cubic PtAl₂ (platinum dialuminide) [Fm3̄m], fluorite-type structure, in compression along [100], other stresses relaxed
functional: r²SCAN
remark: past the first instability in r2SCAN
shortest Al–Al bond length at peak stress among bonds present in the unstrained crystal: 2.06 Å
longest Al–Al bond length at peak stress (bonds as defined in the unstrained crystal): 3.31 Å
min. Pt-Al distance at max. stress (neighbors defined at zero strain): 2.56 Å
maximum Pt–Al bond length at peak stress (bonds as defined in the unstrained crystal): 2.56 Å